Simulation summary

compound; case; functional; forward activation barrier from the adsorbed reactant [eV]; reverse barrier referenced to the products adsorbed separately [eV]; ETS(covered) − ETS(clean), both relative to the gas phase [eV]
loss of one H atom from adsorbed NH3 to the Mo(110) surface, leaving NH2* and H*, at a bromine precoverage of 3.6 atoms per nm²; slab cell with a surface area of 1.12 nm²; RPBE//rev-vdW-DF2; 0.86; 1.49; 0.06